Simulation summary

Q: What does B2GP-PLYP-D3(BJ)//ωB97X-D3(BJ) give for the gas-phase dissociative ionization e⁻ + Hf(OMe)3(SMe) → Hf(OMe)3 + SMe⁺ (rearranged) + 2 e⁻ (remark: not checked against measurements)?
A: The thermochemical reaction threshold ΔE(0 K) is 11.84 eV.

Q: What does PBE0-D3(BJ)//ωB97X-D3(BJ) give for the gas-phase ion-pair formation e⁻ + Si(NMe2)3(OMe) → Si(NMe2)2(OMe)⁻ + NMe2⁺ (rearranged) + e⁻ (remark: not checked against measurements)?
A: The thermochemical reaction threshold ΔE(0 K) is 8.98 eV.

Q: What does PBE0-D3(BJ)//ωB97X-D3(BJ) give for the gas-phase dissociative electron attachment e⁻ + SiCl3(hmds) → SiCl2(hmds)⁻ + Cl (hmds: bis(trimethylsilyl)amido) (remark: not checked against measurements)?
A: The thermochemical reaction threshold ΔE(0 K) is 2.36 eV.

Q: What does B2GP-PLYP-D3(BJ)//ωB97X-D3(BJ) give for the gas-phase dissociative ionization e⁻ + P(NEtMe)2(OH) → P(NEtMe)2⁺ + OH + 2 e⁻ (remark: not checked against measurements)?
A: The thermochemical reaction threshold ΔE(0 K) is 9.33 eV.

Task: estimate the PBE0-D3(BJ)//ωB97X-D3(BJ) result for the gas-phase dissociative ionization e⁻ + Ni(CO)2(NCMe) → Ni(CO)(NCMe)⁺ + CO + 2 e⁻ (NCMe: acetonitrile) (remark: not checked against measurements).
Answer: thermochemical reaction threshold ΔE(0 K) 7.47 eV

Q: What does CCSD(T)//ωB97X-D3(BJ) give for the gas-phase ion-pair formation e⁻ + HfCl3(OAc) → HfCl2(OAc)⁺ + Cl⁻ + e⁻ (remark: not checked against measurements)?
A: The thermochemical reaction threshold ΔE(0 K) is 8.04 eV.

Task: estimate the B2GP-PLYP-D3(BJ)//ωB97X-D3(BJ) result for the gas-phase dissociative ionization e⁻ + Zr(OMe)3(OSiMe3) → Zr(OMe)3 + OSiMe3⁺ (rearranged) + 2 e⁻ (remark: not checked against measurements).
Answer: thermochemical reaction threshold ΔE(0 K) 11.72 eV

Q: What does PBE0-D3(BJ)//ωB97X-D3(BJ) give for the dissociative attachment process e + BCl2(NiPr2) → Cl⁻ + BCl(NiPr2) in the gas phase (remark: not checked against measurements)?
A: The thermochemical reaction threshold ΔE(0 K) is 1.44 eV.

Q: What does PBE0-D3(BJ)//ωB97X-D3(BJ) give for the gas-phase dissociative ionization e⁻ + ScCl2(NMe2) → ScCl2⁺ + NMe2 + 2 e⁻ (remark: not checked against measurements)?
A: The thermochemical reaction threshold ΔE(0 K) is 10.89 eV.

Task: estimate the ωB97M-V//ωB97X-D3(BJ) result for the dissociative attachment process e + BCl2(NC4H8) → Cl⁻ + BCl(NC4H8) in the gas phase (ligand: pyrrolidino) (remark: not checked against measurements).
Answer: thermochemical reaction threshold ΔE(0 K) 1.72 eV

Task: estimate the r2SCAN-D4//ωB97X-D3(BJ) result for the gas-phase dissociative electron attachment e⁻ + WOCl4(py) → WCl4(py) + O⁻ (py: pyridine) (remark: not checked against measurements).
Answer: thermochemical reaction threshold ΔE(0 K) 4.60 eV

Q: What does ωB97M-V//ωB97X-D3(BJ) give for the gas-phase dissociative ionization e⁻ + SiCl3(hfac) → SiCl2(hfac)⁺ + Cl + 2 e⁻ (hfac: hexafluoroacetylacetonato) (remark: not checked against measurements)?
A: The thermochemical reaction threshold ΔE(0 K) is 10.13 eV.

Q: What does CCSD(T)//ωB97X-D3(BJ) give for the gas-phase ion-pair formation e⁻ + InMe2Ph → InMePh⁺ + CH3⁻ + e⁻ (remark: not checked against measurements)?
A: The thermochemical reaction threshold ΔE(0 K) is 8.51 eV.

Q: What does PBE0-D3(BJ)//ωB97X-D3(BJ) give for the gas-phase dissociative ionization e⁻ + MgCp(SiMe3) → MgCp⁺ + SiMe3 + 2 e⁻ (remark: not checked against measurements)?
A: The thermochemical reaction threshold ΔE(0 K) is 8.98 eV.

Task: estimate the PBE0-D3(BJ)//ωB97X-D3(BJ) result for the gas-phase dissociative electron attachment e⁻ + WCl5(thf) → WCl4(thf)⁻ + Cl (thf: tetrahydrofuran) (remark: not checked against measurements).
Answer: thermochemical reaction threshold ΔE(0 K) 1.03 eV

Task: estimate the PBE0-D3(BJ)//ωB97X-D3(BJ) result for the gas-phase dissociative electron attachment e⁻ + Ga(OH)(Me-amd)2 → Ga(Me-amd)2⁻ (rearranged) + OH (Me-amd: N,N'-dimethylacetamidinato) (remark: not checked against measurements).
Answer: thermochemical reaction threshold ΔE(0 K) 3.27 eV

Q: What does B2GP-PLYP-D3(BJ)//ωB97X-D3(BJ) give for the gas-phase dissociative ionization e⁻ + CoCp(CO)(thf) → CoCp(CO) + THF⁺ + 2 e⁻ (thf: tetrahydrofuran) (remark: not checked against measurements; a ground state's spin is unsure; spin-contaminated)?
A: The thermochemical reaction threshold ΔE(0 K) is 9.14 eV.

Q: What does r2SCAN-D4//ωB97X-D3(BJ) give for the dissociative attachment process e + MoCl5(NiPr2) → Cl⁻ + MoCl4(NiPr2) in the gas phase (remark: not checked against measurements)?
A: The thermochemical reaction threshold ΔE(0 K) is -2.31 eV.

Q: What does B2GP-PLYP-D3(BJ)//ωB97X-D3(BJ) give for the gas-phase dissociative electron attachment e⁻ + Co(CO)2(NO)(PMe3) → Co(CO)2(PMe3) + NO⁻ (remark: not checked against measurements; spin-contaminated)?
A: The thermochemical reaction threshold ΔE(0 K) is 2.12 eV.

Q: What does CCSD(T)//ωB97X-D3(BJ) give for the reaction FeI(CO)3(g) + e⁻ → FeI(CO)2⁻(g) + CO(g) (remark: not checked against measurements; some of this molecule's thresholds have a large triples correction; a ground state's spin is unsure)?
A: The thermochemical reaction threshold ΔE(0 K) is -1.22 eV.

Task: estimate the r2SCAN-D4//ωB97X-D3(BJ) result for the gas-phase ion-pair formation e⁻ + GaCl(NMe2)2 → GaCl(NMe2)⁻ + NMe2⁺ (rearranged) + e⁻ (remark: not checked against measurements).
Answer: thermochemical reaction threshold ΔE(0 K) 6.54 eV

Task: estimate the CCSD(T)//ωB97X-D3(BJ) result for the gas-phase dissociative electron attachment e⁻ + GeMe2(iPr) → GeMe(iPr)⁻ + CH3 (remark: not checked against measurements).
Answer: thermochemical reaction threshold ΔE(0 K) 1.43 eV

Task: estimate the r2SCAN-D4//ωB97X-D3(BJ) result for the gas-phase dissociative ionization e⁻ + VH(NHMe)3 → V(NHMe)3⁺ + H + 2 e⁻ (remark: not checked against measurements).
Answer: thermochemical reaction threshold ΔE(0 K) 8.42 eV

Q: What does CCSD(T)//ωB97X-D3(BJ) give for the gas-phase dissociative ionization e⁻ + InBr3(NHMe2) → InBr3 + HNMe2⁺ + 2 e⁻ (remark: not checked against measurements)?
A: The thermochemical reaction threshold ΔE(0 K) is 9.79 eV.